Calculated properties

As measured, YTaO4 (M fergusonite (monoclinic)) has a highest zone-centre phonon of 825 cm⁻¹ (Raman-active modes only, Raman spectroscopy). PBE predicts that YTaO₄ (P4̄m2) (remark: without LO-TO splitting) has a highest phonon wavenumber at q = 0 (without LO–TO splitting) of 641 1/cm.
PBEsol predicts that Y2CuO4 (I4/mmm) has a volume per atom of 12.1 Å^3/atom.
PBEsol predicts that GeSi₅N₈ (Pm) (uniaxial strain ∥ [001]: +2.4%) has a length of lattice vector a of 7.663 Å, a b-axis length of 2.930 Å, a unit-cell parameter c of 7.888 Å, a ρ_calc of 3.543 g/cm^3, an average nearest-neighbour interatomic distance of 1.748 Å and a distance from nitrogen to the closest atom in its first coordination shell of 1.731 Å.
SevenNet-0 (machine-learned potential) predicts that CsRbGe2Cl6 (Pm) (-0.8% uniaxial strain along [100]) has a volume per atom of 35.6 Å^3/atom.
PBEsol predicts that SrS₂ (I4/mcm) has a compression modulus of 54 GPa.
Measurements on unstrained Y2O3 (Ia-3) find a band gap of 5.6 eV (approximate). PBE gives cubic Y₂O₃ (Ia3̄) (biaxial ε∥ = -1.5%, (001) plane) a computed Eg^dir of 4.188 eV.
PET-OMat-S (machine-learned potential) gives hexagonal Na₃Sb (uniaxial strain ∥ [11̄00]: +1%) a lowest zone-centre optic mode frequency (negative when imaginary) of 40.42 1/cm.
LDA gives Li6In5Al (P3m1) a density of states within about 0.4 eV of the Fermi energy of 0.165 states/eV per atom.